First-principles data

At the HSE06 level, the (110) ScHfCuGa surface in F4̄3m (9.2 Å film) shows a N(E) within ~0.2 eV of E_F of 0.355 states/eV per atom, a degree of spin polarisation around E_F of 8.62 % and a highest spin moment of any atom of 0.379 μB.